Calculated properties

Sc6Ag5Cu in #71, neutral silver on the scandium site (Ag_Sc) (next to 7 Ag, 1 Cu and 6 Sc), 24-atom supercell by HSE12s => density of states within about 0.4 eV of the Fermi level 0.567 states/eV per atom
Fe2CoPt9 in #123, neutral missing cobalt atom (v_Co), 48-atom supercell by BEEF-vdW (remark: not the ground state) => density of states within about 0.4 eV of the Fermi level 1.089 states/eV per atom, spin polarisation near the Fermi level -34.09 %, largest spin moment on one atom 3.234 μB
V3PdCu in I4mm by WC => density of states within about 0.4 eV of the Fermi level 0.924 states/eV per atom
Hf3Ge in #1, neutral missing germanium atom (v_Ge), 32-atom supercell by vdW-DF2 => density of states within about 0.4 eV of the Fermi level 0.944 states/eV per atom
LaZnHfAs3 in #11, neutral zinc interstitial (Zn_i), 24-atom supercell by r2SCAN+rVV10 => density of states within about 0.4 eV of the Fermi level 0.215 states/eV per atom
RhNiCu2 in I-4m2, Pt substituting for Rh, 1 in 8 by GGA-PBEsol => density of states within about 0.4 eV of the Fermi level 1.133 states/eV per atom, spin polarisation near the Fermi level -26.91 %, net spin moment of the cell 8.112 μB, largest spin moment on one atom 0.549 μB
Ta8Cr in #139, neutral missing tantalum atom (v_Ta) (14-fold site), 27-atom supercell by HISS => density of states within about 0.4 eV of the Fermi level 0.909 states/eV per atom
W3MoO8 in #8 by HSE06 hybrid DFT => density of states within about 0.4 eV of the Fermi level 0.115 states/eV per atom